First-principles data

compound, symmetry, case, theory, conduction-band effective mass [m_0]
Al₃PAs₂, P3m1, on the lattice of Ga3PAs2, r2SCAN+D3(BJ), 0.33
Pb₂ZrHfO₆, Pmm2, -, DFT-PBE, 0.32
ZnPdO₂, Pmna, -, DFT-PBE, 0.51
Sn3ZnO4, -, "sheet, +3% biaxial strain in its plane", DFT-PBEsol, 0.55
Ge₅SiN₈, Pm, "+2% biaxial strain in the (100) plane, other dimensions held", DFT-PBEsol, 0.26
Zn2SSe, P3m1, -0.5% biaxial strain in the (0001) plane, PBE+D3(BJ), 0.15
TiSnO4, Pnc2, -, DFT-PBEsol, 1.00
As₂SiO₅, Cmc2₁, -, mBJ, 0.74
Mg₂SSe, R3m, -, DFT-PBEsol, 0.22
MgZn2Te3, P3m1, -, DFT-PBEsol, 0.10
zinc silicate-II, -, -0.75% biaxial strain in the (001) plane, mBJ, 0.43
cotunnite-type strontium hydride, -, -2.4% biaxial strain in the (001) plane, WC, 0.54
BiSbCl3I3, P3, -, r2SCAN+D3(BJ), 0.51
Au₂ZnSiS₄, I4̄2m, at 2 GPa, DFT (r2SCAN), 0.16
InGaAl3P5, Imm2, +1.2% biaxial strain in the (010) plane, PBE+D4, 0.37
MgZn₃O₄, Pmm2, +0.8% uniaxial strain along [100], DFT-PBE, 0.20
PAsO₄, Pnma, -, rev-vdW-DF2, 1.17
cubic perovskite cesium lead bromide, -, -, DFT (r2SCAN), 0.23
β-lithium sulfate, P2₁/c, -, r2SCAN+D3(BJ), 0.63
GeSi₂, P3m1, "+2% uniaxial strain along [0001], other dimensions held", DFT (LDA), 0.27
Cd2TiSnO6, R3, -2% biaxial strain in the (0001) plane, DFT-PBEsol, 0.33
Lu3AsSe3, R3m, -, DFT-PBEsol, 0.45
Ga₅Al₃N₈, Cm, -1.2% biaxial strain in the (001) plane, DFT (LDA), 0.23
ZnSnPbCl6, P312, -, DFT-PBE, 0.34